Simulation summary

ordered Zn0.5Cd0.5N6 (space group P1) by WC (remark: doubtful: it includes the strain energy of another functional's geometry) -> energy of mixing from ZnN6 and CdN6 in the C2 structure 0.471 meV/atom